Simulation summary

HF-adsorbed anatase TiO2(001) (5.5 HF/nm², initially bare) (1.28 nm² cell) was studied in r2SCAN+rVV10 (remark: a rebuilt layer, which a real surface needn't reach; from a provisional projection; the starting surface has a lower form), where its arithmetic mean of the F-Ti ICOHP over added F atoms bonded to 1 Ti equals -5.16 eV and its mean BO(F–Ti) by ICOBI, added F bonded to 1 Ti equals 0.72.